First-principles data

Sc₃CoAu₂ (P4/mmm, tetragonal), Zn substituting for Au (Zn(Au)), 25% Zn substitution | WC | D(E) averaged from about 0.4 eV below to about 0.4 eV above E_F: 0.739 states/eV per atom | spin polarisation in the vicinity of the Fermi level: 1.85 % | largest local magnetic moment (spin contribution): 0.687 Bohr magnetons
AgZnGaSe₃ (Cm, monoclinic), (010) facet, 8.0-Å-thick slab | SevenNet-0 (machine-learned potential) | specific surface energy: 0.2 J/m2
BeCdSe₂ (I4̄2d, tetragonal) | SCAN | orientationally averaged effective hole mass (harmonic average): 0.418 m₀
aragonite calcium carbonate, (001) facet, 15.9-Å-thick slab | DFT-PBEsol | E_vac − E_CBM: 1.0 eV